Within hybrid DFT (HSE06), GeNa4O4 (space group No. 2) is found to have a calculated band gap Eg of 4.66 eV.

Within Boltzmann equation in r2SCAN, ordered Ag2Te0.5Se2.5 (space group No. 1) (temperature: 300) is found to have an average phonon linewidth-to-frequency ratio at room temperature from the Boltzmann transport equation with r2SCAN of 15.00 %.

Within DFT (r2SCAN), N3Y2Zr2 (space group No. 166) (remark: the magnetic order is undecided) is found to have a largest local moment of 0.15 μB, a magnetisation μ0M of 0.11 T, an abs((N_↑ − N_↓)/(N_↑ + N_↓)) at EF of 3 % and an E(lowest non-FM order) − E(FM) of 1 meV per magnetic atom.

A (021) slab of Pb6S5 (space group No. 12) was studied in r2SCAN+rVV10, where its electron work function equals 3.36 eV.

Experimentally, As2SnZn (I-42d) has a density of 5.53 g/cm³ (298 K, pycnometry). chalcopyrite As2SnZn (space group No. 122) was studied in r2SCAN+rVV10, where its density equals 5.55 g/cm^3, its formation energy ΔEcp relative to the most competing phases equals -96 meV per atom and its cohesive energy equals 3.05 eV per atom.

Within r2SCAN+rVV10, Se2Si (space group No. 14) is found to have a modulus of rigidity of 11 GPa and a Young modulus of 27 GPa.

HgTe3Zn2 (space group No. 9) was studied in derived from AMSET without the carriers' screening of phonons (r2SCAN's bands fitted to HSE06's, with spin-orbit coupling), and from the phonons' Boltzmann equation (r2SCAN+rVV10), where its peak p-type ZT at room temperature with the calculated lattice thermal conductivity equals 0.125.

ZnIn2Te4 (space group I-4) was studied in ensemble Monte Carlo (on r2SCAN's valleys corrected by HSE06), where its drop in electron drift velocity from its peak to its value at twice the peak field equals 13 %, its maximum of the electron velocity–field curve equals 0.80 10⁷ cm/s, its field strength at which the electron drift velocity rises to 90% of its maximum equals 8.4 kV/cm, its MC-simulated electron mobility μn along the applied field equals 1100 cm² V⁻¹ s⁻¹, its average electron energy at 100 kV/cm equals 0.346 eV and its mean electron velocity over the first 50 nm of travel (E = 100 kV/cm) equals 1.13 10⁷ cm/s.

Within r2SCAN+U, a (010) slab of CrNbO14P4 (space group No. 1) (remark: may be polar) is found to have a surface energy γ of 1.01 J/m².

Within DFT (r2SCAN), a (010) slab of As3GaO6 (space group No. 36) (remark: perhaps lowered by a distortion) is found to have a surface energy γ of 0.07 J/m².

Within strained cells' stresses (r2SCAN+rVV10), CdGe2MgP4 (space group No. 82) is found to have a longitudinal elastic constant cl (input to AMSET) of 124 GPa.

BaAl2Sb2O7 (space group R32) was studied in DFT (r2SCAN), where its heat of formation equals -2.55 eV per atom.

A (001) slab of γ-O7Si2Y2 was studied in DFT (r2SCAN), where its surface energy γ equals 1.40 J/m².

Within linear response in r2SCAN, Ga2O6Ti7 (space group No. 12) is found to have an electron-phonon interaction constant λ of 0.38.

Ga3MgPt3 (space group No. 230) was studied in DFT (r2SCAN), where its atomic volume equals 16.0 Å3/atom.

Mo3Ni (space group No. 223) was studied in DFT (r2SCAN), where its rms electron velocity at the Fermi level equals 3.48 10⁵ m/s, its ħω_p,a equals 4.92 eV, its plasma frequency ωp along b equals 4.92 eV and its plasma energy along the c direction equals 4.92 eV.